At the HSE06 hybrid DFT level, ZnBe₃MoN₄ (R3m) shows a calculated smallest direct band-gap energy E_g,dir of 2.38 eV.
According to r2SCAN meta-GGA, ScIr₅SnB₃ (Pmc2₁) has a magnetization M of 0.00 Bohr magnetons per atom.
According to r2SCAN meta-GGA, Sc₄ZrN₂ (R-3m) has a V/N of 17.4 A^3/atom.
At the HSE06+D3 level, NbSeO4 (Pnma) shows a magnetization M of 0.00 Bohr magnetons per atom.
According to r2SCAN meta-GGA, MnFe₂NiGe₂ (P-3m1) has a maximum local magnetic moment of 3.23 Bohr magnetons, a spontaneous magnetization of 1.10 T, a modulus of the electron spin polarization P(E_F) of 6 % and an energy change from FM to the most stable non-FM ordering of 19 meV per magnetic atom.
According to r²SCAN+U+rVV10, NiW₂O₇ (C2/m) has a formation energy of -1.76 eV per atom.
At the r²SCAN+rVV10 level, Co₂PtS₃ (P-3m1) shows a maximum local magnetic moment of 1.53 Bohr magnetons, a spontaneous magnetization of 0.01 T, a modulus of the electron spin polarization P(E_F) of 10 % and an energy change from FM to the most stable non-FM ordering of -15 meV per magnetic atom.
At the r²SCAN+U level, Ti₃Ru₂Ir₃Si₂O₂₀ (Cmmm) shows a V/N of 10.0 A^3/atom.
According to r²SCAN+rVV10, ZrAs₂Se₅ (C2/m) has a density of 5.25 g/cm^3, a decomposition energy ΔE_d (compound minus competing phases) of 79 meV per atom and a cohesive energy E_c of 3.80 eV per atom.
According to r2SCAN meta-GGA, molybdenum monoxide (MoO) (P-1) has a V/N of 12.1 A^3/atom.
According to r2SCAN meta-GGA, CoIn (P6/mmm) has a relative mass increase Δm/m_0 for the first S uptake step of 18.5 %.
At the r2SCAN meta-GGA level, BaSnRuO₅ (P-1) shows a formation energy of -1.94 eV per atom.
At the r2SCAN meta-GGA level, SrAu₄S₃ (Ibam) shows a calculated bandgap energy of 1.14 eV.
At the r2SCAN meta-GGA level, Si₃As₁₆ (I-42d) shows a V/N of 50.4 A^3/atom.
At the r2SCAN meta-GGA level, Mg₂WFe (Cmcm) shows a formation energy of 0.34 eV per atom.
At the r2SCAN meta-GGA level, VCrGe₂ (Fm-3m) shows a V/N of 15.3 A^3/atom.
At the r2SCAN meta-GGA level, divanadium nitride (V₂N) (P-3m1) shows a bulk modulus B_0 of 255 GPa.
According to r2SCAN meta-GGA, YScZrO5 (P-1) has a formation energy of -3.79 eV per atom.
At the r2SCAN meta-GGA level, V₉Mn₁₂InGa₂ (I4/mmm) shows a V/N of 13.9 A^3/atom.
At the r2SCAN meta-GGA level, NaTiVN₃ (Pc) shows a V/N of 10.4 A^3/atom.
According to r2SCAN meta-GGA, YRh₂Si₂ (P4/nmm) (non-spin-polarized) has a density of 7.10 g/cm^3, a cohesive energy E_c of 5.99 eV per atom and an electronic DOS g(E_F) of 0.529 per eV per atom.
According to r2SCAN meta-GGA, Al₂ZrO₅ (Pmmn) has a density of 4.38 g/cm^3, a decomposition energy ΔE_d (compound minus competing phases) of 110 meV per atom and a cohesive energy E_c of 6.75 eV per atom.
According to r2SCAN meta-GGA, antiperovskite Mn₃PtN (Pm-3m) has a density of 9.77 g/cm^3, a decomposition energy ΔE_d (compound minus competing phases) of -45 meV per atom, a cohesive energy E_c of 4.69 eV per atom and an electronic DOS g(E_F) of 0.35 per eV per atom.
According to r²SCAN+rVV10, LaNi2Au3Sb4 (Amm2) has a V/N of 21.7 A^3/atom.
At the G₀W₀@HSE06 with spin-orbit coupling level, YIrTe (F-43m) (start: HSE06) shows an energy margin of the topological classification (G0W0) of 0.37 eV, an E_inv (G0W0, negative for inverted bands) of -0.37 eV and a lasting inversion energy E_inv at the G_0W_0 level of 0.00 eV.
At the r2SCAN meta-GGA level, W₂Fe₂₁B₆ (Fm-3m) shows a V/N of 10.4 A^3/atom.
At the derived from the RPA on formation and cohesion (on r²SCAN's orbitals) level, RbScS₂ (R-3m) shows a heat released on formation per unit weight in the random phase approximation of 3.983 kJ/g.
At the r2SCAN meta-GGA level, Y₂Ti₂Si₃ (Pnma) shows a magnetization M of 0.00 Bohr magnetons per atom.
At the r²SCAN+rVV10 level, rock salt tin monoselenide(100) shows a specific surface energy of 0.34 J m⁻².
According to r2SCAN meta-GGA, LiMnSe₂ (I4₁/amd) has a density of 4.81 g/cm^3, a cohesive energy E_c of 3.48 eV per atom and an electronic DOS g(E_F) of 0.169 per eV per atom.
At the r2SCAN meta-GGA level, Ga₂SiS₅ (C222₁) shows a formation energy of -0.77 eV per atom.
At the diffusion Monte Carlo on cohesion (with LDA's fixed nodes) level, Te3SeO12 (R-3) shows a cohesive energy E_coh from diffusion quantum Monte Carlo of 3.13 eV per atom.